ionizing collision of an electron with a free SbFBr molecule producing SbF + Br⁺ + 2e | r²SCAN-D4//ωB97X-D3(BJ) (remark: not checked against measurements) | 0 K thermochemical threshold energy 14.71 eV
the gas-phase ion-pair formation e⁻ + AlH(OH) → AlH⁺ + OH⁻ + e⁻ | B2GP-PLYP-D3(BJ)//ωB97X-D3(BJ) (remark: not checked against measurements) | 0 K thermochemical threshold energy 10.43 eV